Simulation summary

* La₃NPBi (001) in P2₁/m, 9.3 Å thick layer: WC (remark: doubtful: it includes the strain energy of another functional's geometry) specific surface energy 0.73 J/m^2
* TaV₄Mo₅ (110) in P4/mmm, 8.7 Å thick layer: PET-MAD-S 1.6 (machine-learned potential) specific surface energy 2.83 J/m^2
* Be2Nd2SiO7 in P-421m, (100) surface, 3.7 Å film: MACE-MPA-0+D3(BJ) (machine-learned potential) specific surface energy 1.55 J/m^2
* Sc₂Co₂Zn (100) in Immm, 5.9 Å thick layer: vdW-DF2 (remark: doubtful: it includes the strain energy of another functional's geometry) specific surface energy 1.60 J/m^2
* La₂GaAl₂Ge (112̄0) in P6̄m2, 4.3 Å thick layer: optB88-vdW (remark: doubtful: it includes the strain energy of another functional's geometry) specific surface energy 1.25 J/m^2
* WMoRu₆ (101̄1) in P3̄m1, 8.3 Å thick layer: r2SCAN meta-GGA specific surface energy 3.04 J/m^2
* FeCo4 in I4/m, (101) surface, 7.6 Å film: DFT-LDA (remark: doubtful: it includes the strain energy of another functional's geometry) specific surface energy 3.21 J/m^2
* SmScGe (100) in I4/mmm, 8.6 Å thick layer: MACE-MPA-0 (machine-learned potential) specific surface energy 1.04 J/m^2
* SrZrPd₂ (110) in P4/mmm, 9.6 Å thick layer: r2SCAN meta-GGA specific surface energy 0.88 J/m^2
* Pd4Ag in Immm, (001) surface, 20.8 Å film: N12 (remark: doubtful: it includes the strain energy of another functional's geometry) specific surface energy 1.76 J/m^2
* BaScTe₃ (001) in C2/m, 8.1 Å thick layer: WC (remark: doubtful: it includes the strain energy of another functional's geometry) specific surface energy 0.48 J/m^2
* MnNi₃Zn₂ (101̄0) in P3̄m1, 3.5 Å thick layer: MACE-MPA-0 (machine-learned potential) specific surface energy 1.74 J/m^2
* Y₃AgCu₂ (110) in P4/mmm, 9.8 Å thick layer: DFT-LDA (remark: doubtful: it includes the strain energy of another functional's geometry) specific surface energy 1.22 J/m^2
* Ti2Pt2Pd in P4/mbm, (100) surface, 14.6 Å film: rMS-RPBEl (remark: doubtful: it includes the strain energy of another functional's geometry) specific surface energy 1.96 J/m^2
* HfTaC2 in P4/nmm, (110) surface, 9.0 Å film: HSE06 hybrid DFT (remark: doubtful: it includes the strain energy of another functional's geometry) specific surface energy 1.63 J/m^2
* SrLa3Zn2 in P4/mmm, (101) surface, 10.9 Å film: HSEsol (remark: doubtful: it includes the strain energy of another functional's geometry) specific surface energy 0.85 J/m^2
* NiAgCu₂ (100) in I4/mmm, 7.5 Å thick layer: r2SCAN meta-GGA specific surface energy 1.59 J/m^2
* La₃Cu₄P₄O₂ (101) in I4/mmm, 11.8 Å thick layer: MACE-MPA-0 (machine-learned potential) specific surface energy 0.90 J/m^2
* La₂Cu₃Al (101̄0) in P6₃/mmc, 4.8 Å thick layer: vdW-DF2 (remark: doubtful: it includes the strain energy of another functional's geometry) specific surface energy 0.87 J/m^2
* CaLa₅ (110) in P4/mmm, 7.7 Å thick layer: DFT (PBEsol) specific surface energy 0.75 J/m^2
* GaAlBAs₃ (100) in Imm2, 3.8 Å thick layer: vdW-DF3-opt2 (remark: doubtful: it includes the strain energy of another functional's geometry) specific surface energy 0.70 J/m^2
* InGa₃N₃As (010) in Cm, 8.7 Å thick layer: r2SCAN meta-GGA specific surface energy 0.48 J/m^2
* La₂Cu₂O₅ (100) in Pbam, 8.1 Å thick layer: HSE03 (remark: doubtful: it includes the strain energy of another functional's geometry) specific surface energy 1.42 J/m^2
* LiYbPb (112̄0) in P6̄m2, 9.7 Å thick layer: SOGGA (remark: doubtful: it includes the strain energy of another functional's geometry) specific surface energy 0.85 J/m^2